First-principles data

| crystal | symmetry | system | functional | remark | result |
|---|---|---|---|---|---|
| C2Si11Sn3 | Cm | - | PBE | - | mean atomic volume 20 Å³/atom |
| GaLi2PTe | P4/mmm | (110) slab, slab thickness = 10.1 Å | PBEsol | doubtful | density of states within about 0.2 eV of the Fermi energy 0.270 states/eV per atom |